According to HSE, Ga4PN2Sb in Pm has a shear modulus (VRH average) of 59.57 GPa, a VRH Young's modulus of 149.6 GPa, a Poisson's ratio (Voigt–Reuss–Hill average) of 0.256, a longitudinal acoustic velocity (polycrystalline average) of 5.623 km s⁻¹, an aggregate shear-wave velocity V$_{S}$ of 3.223 km s⁻¹ and a Debye temperature from elastic wave velocities of 417.6 K. At the LDA level, tetragonal mercury zinc selenide (HgZnSe$_{2}$) in I$\bar{4}$2d, no. 122 (under 4.5 GPa pressure) shows an average volume per atom of 23 Å³/atom. According to LDA, rhombohedral sodium potassium selenide (NaKSe) in R$\bar{3}$m, no. 166 has an electron effective mass of 0.24 m₀. At the GGA-PBEsol level, rhombohedral Mg$_{2}$SeTe in R$\bar{3}$m, no. 166 shows an electron effective mass of 0.24 m₀.